First-principles data

Calculations on W2TiMoSe8 (Pmm2) (at 1.5 GPa) with GFN1-xTB (tight binding) yield a near-Fermi-level density of states (DOS, window half-width ≈ 0.4 eV) of 0.405 states/eV per atom. With PBE+D3(BJ), we obtain for NbMo3Se8 (Pmm2) (-2.25% biaxial strain in the (001) plane) (remark: doubtful) a near-Fermi-level density of states (DOS, window half-width ≈ 0.4 eV) of 0.274 states/eV per atom. Calculations on InVSe4 (P21/c) (no spin) with DFT (PBE) yield a near-Fermi-level density of states (DOS, window half-width ≈ 0.4 eV) of 0.685 states/eV per atom. Calculations on NbNi9Al2 (P4/mmm) (+1.5% uniaxial strain along [100]) with optB88-vdW (remark: doubtful) yield a near-Fermi-level density of states (DOS, window half-width ≈ 0.4 eV) of 0.534 states/eV per atom. Calculations on ordered Ta0.25Nb0.75Se2 (P2/m) (-0.75% uniaxial strain along [100]) with DFT (r2SCAN) yield a near-Fermi-level density of states (DOS, window half-width ≈ 0.4 eV) of 0.611 states/eV per atom, an E_strain of 0.235 meV per atom and an axial stress under uniaxial loading (tensile positive) of -0.530 GPa. With rSCAN, we obtain for ordered Si3.5Ge1.5C2 (R3m) a near-Fermi-level density of states (DOS, window half-width ≈ 0.4 eV) of 0.223 states/eV per atom. With r2SCAN+D3(BJ), we obtain for Mg2LaCu9 (P63/mmc) a near-Fermi-level density of states (DOS, window half-width ≈ 0.4 eV) of 0.405 states/eV per atom. Calculations on Ti3Mo3Al2C4 (P3m1) with DFT (PBE) yield a near-Fermi-level density of states (DOS, window half-width ≈ 0.4 eV) of 0.433 states/eV per atom.